Calculated properties

We ran rev-vdW-DF2 on the SiH3Cl* → SiH2Cl* + H* step on the Si-terminated PtSi(011) slab (axes b < a < c) (remark: this method missed its lab check) and found that its activation barrier from the adsorbed reactant is 0.33 eV and its energy of the transition state relative to the gas-phase reactant is 0.01 eV.
We ran rev-vdW-DF2 on adsorbed SiICH3 on Si-terminated NbSi2(10-12) (remark: some starts fell apart, so it may be short-lived) and found that its shortest bond from adsorbate Si to surface Si is 2.37 Å, its shortest bond from adsorbate Si to surface Nb is 2.47 Å, its shortest bond from adsorbate I to surface Si is 2.73 Å, its shortest bond from adsorbate I to surface Nb is 3.04 Å, its C-H bond length within the adsorbate is 1.10 Å and its C-Si bond length within the adsorbate is 1.89 Å.
When N on O's site in amorphous In-Ga-Zn oxide (In:Ga:Zn = 3:1:1) (at an O site originally bonded to Ga at 1.83 Å, In at 2.07 Å, In at 2.20 Å, Fermi level at the conduction band minimum, against ½N2 and ½O2) is calculated with DFT-r2SCAN (remark: a learned potential made the glass; not checked against measurements, and a related check on crystals missed; one site in one model), the formation energy (charge +1) is 5.00 eV.
When 6-atom Mo nanocluster on bare Si-Co-Si-terminated CoSi2(111) (lowest form found, unreacted with the surface) is calculated with r2SCAN+rVV10 (remark: this method missed its lab check; a larger cell may hold a lower, longer shape; rests on an intact structure that is metastable against reacting with the surface; the flat form isn't level), the energy to detach one atom as an isolated adatom is -0.89 eV.
When gaseous CHF2CH2⁻ (singlet, in loosely held pieces, anion of: 2,2-difluoroethyl radical) is calculated with ωB97X-D3(BJ), the zero-point energy is 1.199 eV, the lowest harmonic wavenumber is 104 cm-1 and the highest harmonic wavenumber is 3258 cm-1.
When the dissociative attachment process e + MnBr2 → Br + MnBr⁻ in the gas phase is calculated with B2GP-PLYP-D3(BJ)//ωB97X-D3(BJ) (remark: not checked against measurements), the thermochemical threshold energy at 0 K is 2.46 eV.
When H2S adsorbed on bare amorphous HfO2 (coverage 0.84 per nm², intact) is calculated with RPBE-D3//r2SCAN+rVV10 (remark: not checked against measurements; one small patch, and a learned potential made the glass; at best metastable, as a reacted form is lower in r2SCAN+rVV10), the adsorption energy (negative if bound) is -0.88 eV.
When interstitial Zn in wurtzite AlN in P63mc (neutral) is calculated with DFT-HSE06, the on-site force constant of Zn (softest direction) is 10.5 eV/Å², the on-site force constant of Zn (intermediate direction) is 12.3 eV/Å² and the on-site force constant of Zn (stiffest direction) is 26.7 eV/Å².
When the reaction In-O + H2O → In-OH + H-O of one molecule with one In-O bond in amorphous-phase In2O3 (at one 2.23 Å bond picked as typical, with the attacked In bonded to 6 O, and the leaving O to 4 In at angles of 101°, 103° and 114° to the bond) is calculated with r2SCAN+rVV10 (remark: not checked against measurements; a learned potential made the glass; other bonds change too; the search is unsure in glasses with a metal; includes a lasting rearrangement of the glass), the energy of the molecule beside the bond before it reacts (relative to the free gas and the empty glass) is -0.07 eV.
We ran PBE0-D3(BJ)/SMD//B3LYP-D4 with 12 explicit outer waters on the aqueous half-reaction [VOCl2(OH)(H2O)2] + H⁺ + e⁻ ⇌ [VOCl2(H2O)3] (remark: the method's mean absolute error on like measurements is 0.19 V; a species may have a lower form) and found that its standard reduction potential vs SHE is 1.35 V.
When an antipolar Pbca Hf0.5Zr0.5O2 (100) slab in vacuum (5 cation layers) (indexed on a 10.0 × 5.2 × 5.1 Å cell, Hf and Zr in alternate planes, bare) is calculated with r2SCAN+rVV10 (remark: not checked against measurements; the k-mesh can miss a band edge), the ionisation energy (face with the higher vacuum level) is 7.47 eV, the ionisation energy (face with the lower vacuum level) is 7.18 eV, the electron affinity (face with the higher vacuum level) is 3.51 eV, the electron affinity (face with the lower vacuum level) is 3.22 eV and the calculated band gap (counting any surface states) is 3.96 eV.
We ran DFT-r2SCAN on the complex formed by a substitutional C impurity at the O site and a substitutional B impurity at the Si site in quartz (silica) in P3_221 (charge +1, C1 symmetry, local vibrational mode: the 4th highest of 4, shared by the defect's C and B, in a phonon gap) and found that its share of the mode's kinetic energy (on the defect's C) is 0.39, its share of the mode's kinetic energy (on the defect's B) is 0.18, its share of the mode's kinetic energy (on an O 1.34 Å from the defect's B) is 0.16, its share of the mode's kinetic energy (on an O 1.33 Å from the defect's B) is 0.14 and its angle of the motion from the c axis (for the defect's C) is 36 degrees.
When gaseous Mn(guan)2 (guan: N,N'-diisopropyl-2-dimethylamidoguanidinato) is calculated with PBE0-D3(BJ), the dipole moment is 0.27 D, the HOMO energy is -5.39 eV, the calculated HOMO-LUMO gap is 5.11 eV, the zero-point energy is 1520.1 kJ/mol, the standard entropy at 298 K is 839 J/(mol K) and the harmonic wavenumber of the strongest infrared band is 1527 cm-1.
When the reaction RhH(PF3)4(g) + 1/2 Si2H6(g) → RhSi(s) + 4 PF3(g) + 2 H2(g) is calculated with CCSD(T) with measured sublimation enthalpies and rev-vdW-DF2's formation energy of the solid, the reaction enthalpy at 298 K is -0.07 eV.
We ran rev-vdW-DF2 on F–H bond scission in adsorbed HF on Ru(0001) with a F precoverage of 9.8 × 10^14 cm⁻² (1.02 nm² cell) (remark: the barrier may be too high, as the path starts above the reactants' lowest state; the layer rearranges into a higher form than its reference, and a lower one may exist) and found that its F-H distance in the transition state (breaking bond) is 1.38 Å, its magnitude of the transition state's imaginary frequency (rigid slab) is 795 cm-1, its net Bader charge on the adsorbate in the transition state is -0.35 e and its zero-point correction to the forward barrier is -0.15 eV.
We ran DFT-r2SCAN on an O atom (bonded to 1 In and 2 Zn; 2.65 Å from the defect) at interstitial H (charge -1; as a hydroxyl; nearest metals Zn at 2.4 Å, Zn at 2.5 Å, In at 2.7 Å, In at 2.7 Å and In at 3.5 Å) in amorphous oxide of In and Zn in the atomic ratio 5:1 (remark: such values missed their lab check; a learned potential made the glass; it may ionize in a larger cell; metals trap two of the electrons, and in HSE06 such forms are almost never as stable as charge +1; includes a lasting rearrangement of the glass) and found that its quadrupole coupling C_Q of ¹⁷O is 4.73 MHz and its field-gradient asymmetry η is 0.73.
We ran DFT-r2SCAN on a Ga atom (bonded to 4 O; to 5 O without the defect; 2.80 Å from the defect) at an O vacancy holding two H (charge +2; as one H on metal and a hydroxyl; the missing O was bonded to 1 Ga and 2 Zn; nearest metals Ga at 2.1 Å, Zn at 2.2 Å, Zn at 2.5 Å, Zn at 3.3 Å and Ga at 3.9 Å) in amorphous InGaZnO4 with a low mass density of 5.53 g cm⁻³ (remark: not checked against measurements; a learned potential made the glass; without the cell's charged background, about 0.2 eV higher per unit of positive charge; with the core hole its sign may differ) and found that its initial-state Ga 1s binding-energy shift (relative to its element's mean in the defect-free film) is 0.17 eV and its initial-state Ga 1s binding-energy shift (relative to the same atom without the defect) is 0.39 eV.
We ran PBEsol + Kubo-Greenwood on Al lattice sites left vacant at random in cubic ruthenium aluminide (RuAl) in Pm-3m (2.8 per 100 lattice sites, or 6% of the Al sites, atoms at rest, averaged over directions) (remark: not checked against measurements; run without spin, though such a defect may be magnetic) and found that its residual resistivity is 16.9 μΩ cm and its residual resistivity per defect concentration is 6.0 μΩ cm per % of sites.
We ran PBEsol on HSE06 geometries on a substitutional B impurity at the Si site in zircon-type hafnium silicate (charge 0, spin 1/2, about Cs symmetry, nucleus: O with 1 B at 1.45 Å and 2 Hf at 2.14 to 2.22 Å, 2.5 Å from the atom with the most spin, mean of 2 alike) and found that its isotropic ¹⁷O hyperfine coupling a is -3.21 MHz, its axial ¹⁷O hyperfine coupling b (A∥ = a + 2b) is -16.3 MHz, its quadrupole coupling eQVzz/h of ¹⁷O is -2.92 MHz and its net spin on the atom (in its Voronoi cell) is 0.105 electrons.
When a Zn atom (neighbours O at 1.96, 2.01 and 2.06 Å; H at 1.65 Å; nearest metal Zn at 2.91 Å; 1.65 Å from the defect) at interstitial H (charge -1; as H on metal; nearest metals Zn at 1.6 Å, Zn at 1.9 Å, Zn at 2.6 Å, Zn at 2.8 Å and Zn at 2.9 Å) in a-InGaZnO (In:Ga:Zn = 1:1:4) is calculated with LAK ΔSCF on r2SCAN geometries (remark: not checked against measurements; a learned potential made the glass; usually not the lowest form at this charge; includes a lasting rearrangement of the glass; without the cell's charged background, about 0.2 eV higher per unit of positive charge), the core-level Zn 2p binding-energy shift (relative to its element's mean in the defect-free film) is 0.25 eV.
When the reaction Ti(CH3CH(CH2)CH3)I3* → Ti(CH3C(CH2)CH3)I3* + H* on Al-terminated γ-TiAl(110) is calculated with rev-vdW-DF2 (remark: this method missed its lab check; further bonds break past the saddle), the activation barrier from the adsorbed reactant is 1.09 eV.
We ran DFT (LDA) on a bilayer of WSSe (S-W-Se from the bottom) in AbA CbC stacking (sites lettered from the bottom, anions in capitals) (remark: not checked against measurements) and found that its energy relative to AbA BaB stacking is 32.86 meV per unit cell, its interlayer spacing between the facing atomic planes is 3.150 Å, its electrostatic potential step (vacuum above minus below) is 1287.0 mV, its interlayer shear mode of rigid layers is 10.4 cm-1 and its interlayer breathing mode of rigid layers is 23.0 cm-1.
We ran rev-vdW-DF2 on O_ad on TaSi2(10-12) (Si termination) (1.0 O atoms/nm², most stable site) and found that its vibrational frequency of O in the fixed host (lowest of three modes) is 307 cm⁻¹, its vibrational frequency of O in the fixed host (middle of three modes) is 371 cm⁻¹ and its vibrational frequency of O in the fixed host (highest of three modes) is 525 cm⁻¹.
We ran ωB97M-V//ωB97X-D3(BJ) on the dissociative attachment process e + WO2S → S⁻ + WO2 in the gas phase (remark: not checked against measurements; spin-contaminated) and found that its thermochemical threshold energy at 0 K is 2.18 eV.
When one Ne atom in carbon-doped oxide (SiCOH) with one CH3 for every three Si (amorphous Si30C10O55H30 model) (at one cell's lowest site, centred 3.03 Å from the nearest atom of the undisturbed glass, closest contact Ne to O 3.04 Å) is calculated with rev-vdW-DF2 on r2SCAN+rVV10 geometries (remark: not checked against measurements; the glass is a bond-switching model), the solution energy (from the free gas, negative if bound) is -0.10 eV.
When the reaction [CHO2]* + MoCl5 → Cl* + [CHO2]MoCl4* at a full inhibitor layer of HCOOH (bound by HCOOH + OH* → CHO2* + H2O; 4.5 per nm²), less one molecule per cell, on a-Al2O3 (7.2 OH/nm²) (1.11 nm² cell) is calculated with optB88-vdW//r2SCAN+rVV10 (remark: not checked against measurements; one patch of a glass that a learned potential made; other bonds change too; the slab has a lower form), the reaction energy (from the separated reactants to the adsorbed products) is -0.48 eV.
When the reaction CCO* → CO* + C* on Ir(111) is calculated with harmonic transition-state theory on rev-vdW-DF2 (remark: this method missed its lab check on barriers), the log10 of the forward rate constant in s⁻¹ (200 °C) is 7.7, the log10 of the forward rate constant in s⁻¹ (300 °C) is 8.6, the log10 of the forward rate constant in s⁻¹ (400 °C) is 9.2 and the log10 of the backward rate constant in s⁻¹ (300 °C, per site at unit coverages) is 1.9.
When gaseous BF2Br⁻ (doublet, anion of: bromodifluoroborane) is calculated with ωB97X-D3(BJ) (remark: the ion is at best metastable), the zero-point energy is 0.222 eV.
When H atom adsorbed on Rh(111) at a Si precoverage of 15.9 nm⁻² (1.57 nm² cell) is calculated with rev-vdW-DF2 (remark: this method missed its lab check on clean surfaces), the formation energy (against H2(g)) is -0.03 eV.
We ran ωB97M-V//ωB97X-D3(BJ) on the dissociation of gaseous WCl4(NH2)⁻ into WCl4⁻ and NH2 (remark: not checked against measurements) and found that its dissociation energy at 0 K is 3.87 eV.
We ran r2SCAN+rVV10 on the reaction SiMe3(NMe2) → SiMe3* + NMe2* (dissociative adsorption) on (2×1)-O/W(110) with 1/2 ML of O at 3-fold sites (1.13 nm² cell) and found that its zero-point correction to the activation barrier (from the adsorbed state) is -0.02 eV, its zero-point correction to the transition-state energy (relative to the separated reactants) is -0.03 eV, its zero-point correction to the adsorption energy before reaction is -0.01 eV and its zero-point correction to the reaction energy (from the separated reactants to the product) is -0.01 eV.
We ran DFT-r2SCAN on a freestanding NW (wire axis ∥ [2-1-10], D = 1.53 nm) of hexagonal osmium (Os) in P6_3/mmc (36 atoms per repeat) (remark: not checked against measurements) and found that its excess energy over the bulk crystal (0 K) is 0.866 eV/atom and its excess energy per nominal surface area (0 K) is 3.78 J/m².